Crystal; Space group; System; Theory; Remark; Result
orthorhombic AuRb3Sn4; Pmmn; gold-site nickel, 1/4 substitution; DSH; doubtful; "calculated widest gap near the Fermi level 0.793 eV; calculated gap between filled and empty levels 0.793 eV"
orthorhombic HfSi4Ti; F222; neutral hafnium vacancy, 36-atom host supercell, chemical potentials taken from the elemental phases; GGA-PBEsol; -; formation energy 3.91 eV
tetragonal Cr2TaW; P4/mmm; -; GGA-PBEsol; -; formation energy -0.02 eV per atom
monoclinic NbW4 (110); C2/m; film 4.2 angstroms in thickness; SCAN+rVV10; doubtful: it includes the strain energy of another functional's geometry; surface energy 3.76 J/m²
Hf3Ti2In; Cmmm; (010) surface, 6.6 Å film; r²SCAN+SOC; doubtful: it includes the strain energy of another functional's geometry; surface energy 2.19 J/m²
rhombohedral Cl6Na2Zr; R-3; -; r²SCAN+D3(BJ)-ATM; -; hole mass (harmonic mean over directions) 1.342 m_e
monoclinic Fe3NiPt2 (100); C2/m; film 12.8 angstroms in thickness; GGA-PBEsol; -; "density of states within about 0.2 eV of the Fermi level 0.807 states/eV per atom; spin polarisation near the Fermi level -53.54 %; largest spin moment on one atom 2.878 μB"
tetragonal AgCuSb (001); I4/mmm; film 12.6 angstroms in thickness; GGA-PBEsol; -; surface energy 0.53 J/m²